Simulation summary

Mo1 Sn1 W6 [Pm-3] by HSE → lowest zone-centre optic mode frequency (negative when imaginary) 91.08 cm-1
Al1 Pt3 [Pm-3m] by r²SCAN → lowest zone-centre optic mode frequency (negative when imaginary) 99.48 cm-1